Calculated properties

When Ti in solid solution in PtAl$_{2}$ in Fm-3m (chemical-potential range limited by precipitation of the pure elements or by vacancies forming spontaneously, without other compounds as competing phases) is calculated with optB86b-vdW on r²SCAN geometries (remark: the same calculation in r2SCAN missed its lab check), the equilibrium activation energy Q for diffusion via Al vacancies in the Pt-rich limit, measured from its lowest-energy site is 1.99 eV and the Al-rich equilibrium activation enthalpy of diffusion via V_Al, with its most stable site as the zero of energy is 3.31 eV.